Simulation summary

Task: estimate the r2SCAN meta-GGA result for TlIF₄ (C2/c).
Answer: electrons per atom (filled shells, Tl 6s) 1.9, band centre from the valence band top (filled shells, Tl 6s) -2.32 eV, electrons per atom (filled shells, Tl 6p) 0.3, band centre from the valence band top (filled shells, Tl 6p) -3.75 eV, electrons per atom (filled shells, I 5p) 3.0 and band centre from the valence band top (filled shells, I 5p) -3.15 eV

Q: What does r2SCAN meta-GGA give for K₃CmSb₂O₆ (P3̄m1)?
A: The electrons per atom (filled shells, Sb 5s) is 1.3, the band centre from the valence band top (filled shells, Sb 5s) is -6.88 eV, the electrons per atom (filled shells, Sb 5p) is 1.8, the band centre from the valence band top (filled shells, Sb 5p) is -3.57 eV, the electrons per atom (filled shells, O 2p) is 5.0 and the band centre from the valence band top (filled shells, O 2p) is -2.64 eV.

Task: estimate the r2SCAN meta-GGA result for CoNi₆Sn (P6̄m2).
Answer: electrons per atom (filled shells, Co 3d) 7.6, band centre from the Fermi level (filled shells, Co 3d) -2.98 eV, electrons per atom (filled shells, Ni 3d) 8.9, band centre from the Fermi level (filled shells, Ni 3d) -2.14 eV, electrons per atom (filled shells, Sn 5s) 1.4 and band centre from the Fermi level (filled shells, Sn 5s) -9.07 eV

Task: estimate the r2SCAN meta-GGA result for YMn₆GaGe₅ (P6̄m2).
Answer: electrons per atom (filled shells, Ga 4p) 2.3, band centre from the Fermi level (filled shells, Ga 4p) -3.64 eV, electrons per atom (filled shells, Ge 4s) 1.4, band centre from the Fermi level (filled shells, Ge 4s) -8.90 eV, electrons per atom (filled shells, Ge 4p) 3.0 and band centre from the Fermi level (filled shells, Ge 4p) -3.38 eV

Q: What does r2SCAN meta-GGA give for LaNiAlN (P4/nmm)?
A: The electrons per atom (filled shells, Al 3p) is 1.9, the band centre from the Fermi level (filled shells, Al 3p) is -2.93 eV, the electrons per atom (filled shells, N 2p) is 4.1 and the band centre from the Fermi level (filled shells, N 2p) is -3.16 eV.

Task: estimate the r2SCAN meta-GGA result for BaW₂O₆(TeO₃) (Pnma).
Answer: electrons per atom (filled shells, Ba 5p) 5.9, band centre from the valence band top (filled shells, Ba 5p) -10.09 eV, electrons per atom (filled shells, W 5d) 3.1, band centre from the valence band top (filled shells, W 5d) -4.14 eV, electrons per atom (filled shells, Te 5s) 1.4 and band centre from the valence band top (filled shells, Te 5s) -7.46 eV

Task: estimate the r2SCAN meta-GGA result for Pd3Bi2As (Cmc21).
Answer: electrons per atom (filled shells, Pd 4d) 9.3, band centre from the Fermi level (filled shells, Pd 4d) -3.38 eV, electrons per atom (filled shells, Bi 6s) 1.8, band centre from the Fermi level (filled shells, Bi 6s) -11.08 eV, electrons per atom (filled shells, Bi 6p) 3.1 and band centre from the Fermi level (filled shells, Bi 6p) -3.38 eV

Q: What does r2SCAN meta-GGA give for Ni₃IrGa₂ (P2/m)?
A: The electrons per atom (filled shells, Ni 3d) is 8.9, the band centre from the Fermi level (filled shells, Ni 3d) is -2.09 eV, the electrons per atom (filled shells, Ir 5d) is 8.0, the band centre from the Fermi level (filled shells, Ir 5d) is -3.38 eV, the electrons per atom (filled shells, Ga 4s) is 1.1 and the band centre from the Fermi level (filled shells, Ga 4s) is -7.82 eV.